Calculated properties

Bi3Te2Se2 in C2/m, #12 | r²SCAN+rVV10 | C46 -0.4 GPa
NaLi2IBr2 in Cmc2_1, #36 | r²SCAN+rVV10 shifted to the HSE06 gap | zero-frequency electronic refractive index 1.70 | high-frequency dielectric constant 2.88 | n(589 nm) 1.73 | optical birefringence (λ → ∞) 0.010 | birefringence (λ = 589 nm) 0.011 | constringence 33
AcPuN3 in C2/m, #12 | r2SCAN | effective electron mass at 4° to the c direction 2.6 mₑ | effective mass of electrons along the crystallographic b axis 5.4 mₑ | electron effective mass at 4° from the normal to the bc plane 5.5 mₑ
V2P5 in Pnma, #62 | r2SCAN | maximum sphere-projected spin moment 0.33 μ_B | energy change from the most favourable altermagnetic order to the most favourable competing order -1.0 meV per magnetic atom
C18H16O5S in P-1, #2 | r²SCAN+rVV10 | formation energy per atom -0.24 eV/atom
Sn2TeSe6 in C2/m, #12 | r²SCAN+rVV10 | Pugh ratio (K/G) 1.72 | longitudinal sound velocity 3.07 km s⁻¹ | transverse speed of sound 1.76 km s⁻¹ | mean sound velocity v_m 1.95 km s⁻¹ | characteristic Debye temperature Θ 194 K | minimum lattice contribution to the thermal conductivity 0.41 W m⁻¹ K⁻¹
AgIn12Ga6 in R-3 | r2SCAN | ρλ along the worst axis 17.2 ×10⁻¹⁶ Ω m²
K3GdF6 in P2_1/c, #14 | r2SCAN | average volume per atom 18.9 Å³/atom
Ba2AuZn3Al4 in P-4m2, #115 | r2SCAN | NN Au–Al separation 2.61 Å | NN Zn–Al separation 2.61 Å | NN Ba–Zn separation 3.47 Å
SrMn3(BO3)4 in C2, #5 | r²SCAN+U | spin splitting between the valence band edges 1.50 eV | opposite-spin conduction band edge above the CBM 2.19 eV
Dion–Jacobson CsNdTa2O7 in P4/mmm, #123 | r2SCAN | ab-plane hole mass 1.9 mₑ | hole mass parallel to the c-axis 33 mₑ
Cs3YPu2Se6 in C2/m, #12 | r²SCAN+rVV10 | formation energy per atom -1.90 eV/atom